Calculated properties

When an isolated pair of neutral S and Xe atoms (lowest electronic state found, the interaction energy over the bare nuclei's repulsion) is calculated with scalar-relativistic r2SCAN (remark: not checked against measurements), the screening function at an interatomic distance of 0.6 Å is 0.0448, the screening function at an interatomic distance of 0.7 Å is 0.0316, the screening function at an interatomic distance of 0.8 Å is 0.0230, the screening function at an interatomic distance of 0.9 Å is 0.0174, the screening function at an interatomic distance of 1 Å is 0.0133 and the screening function at an interatomic distance of 1.1 Å is 0.0101. When gaseous Zn(OAc) (name: (acetato)zinc) is calculated with ωB97X-D3(BJ), the Zn partial atomic charge (Hirshfeld) is 0.37 e, the Hirshfeld charge on the acetato ligand is -0.37 e, the Hirshfeld spin on Zn is 0.87 and the Hirshfeld spin population on the acetato ligand is 0.13. When the (111) surface of cubic bixbyite Y<sub>2</sub>O<sub>3</sub>, initially clean, following adsorption of 3.1 HF nm⁻² (1.94 nm² cell) is calculated with r2SCAN+rVV10 (remark: from a provisional projection), the back-bond strength as mean ICOHP before modification, O–Y bonds that stay intact at surface O bonding to 1 added H is -4.45 eV and the bond-averaged ICOHP for intact back bonds from surface O with 1 added H to neighboring Y, after modification is -2.50 eV. When scission of CH<sub>3</sub>N(CH<sub>3</sub>)CH<sub>2</sub>CHN(CH<sub>3</sub>)CH<sub>3</sub>* into CH<sub>3</sub>N(CH<sub>3</sub>)CHCHN(CH<sub>3</sub>)CH<sub>3</sub>* and H* on the (100) face of the δ phase of Ni<sub>2</sub>Si terminated by Ni (axes b < a < c) is calculated with optB88-vdW//rev-vdW-DF2 (remark: the same calculation in rev-vdW-DF2 missed its lab check), the transition-state energy relative to the adsorbed reactant is 1.00 eV. We ran HSE06 ΔSCF on r2SCAN+rVV10 geometries on a Hf atom (in Cl3Hf; bonded to 3 Cl, and to 2 F of the surface) of reacted HfCl4 (split into Cl3FHf (with F from the slab, on F) and Cl (on Si)) on Si(111), with one F on each top Si atom (coverage 0.87 per nm²) (remark: not checked against measurements; an idealized termination; other products may be lower; less sure for a transition metal in a compound) and found that its XPS chemical shift of Hf 4f7/2 vs. Hf bonded to 4 Cl in HfCl<sub>4</sub>(g) is -0.58 eV. We ran optB88-vdW//r2SCAN+rVV10 on the reaction [C4H10O2Si]H* + MoO2Cl2 → [C4H10O2Si]MoO2Cl* + HCl at a full inhibitor layer of butyltrihydroxysilane (bound by Si(nBu)(OH)3 + H* → SiC4H11O2* + H2O; 2.8 per nm²), less one molecule per cell, on amorphous SiO2 with 4.1 OH per nm² (1.45 nm² cell) (remark: not checked against measurements; an unconfirmed saddle; one patch of a glass that a learned potential made; the slab has a lower form) and found that its E<sub>TS</sub> relative to the separated reactants is -0.35 eV and its activation energy E<sub>a</sub> referenced to the adsorbed state is 0.69 eV. We ran r2SCAN (VASP) on Os_Ru at the (111) intrinsic stacking fault in Ru [No. 225] and found that its Q<sub>Bader</sub>(Os), site nearest the fault plane is 0.0 e, its closest osmium–ruthenium contact at the position nearest the plane of the fault is 2.616 Å, its off-center displacement of Os at the site closest to the fault plane is 0.00 Å, its QTAIM charge of Os at a site remote from the fault is -0.1 e, its shortest Os–Ru bond length far from the fault is 2.676 Å and its off-center displacement of Os far from the fault is 0.00 Å. We ran ωB97M-V//ωB97X-D3(BJ) on the gas-phase dissociation ScO(OH)⁺ → ScO + OH⁺ (remark: not checked against measurements) and found that its ΔE of dissociation at 0 K is 9.04 eV.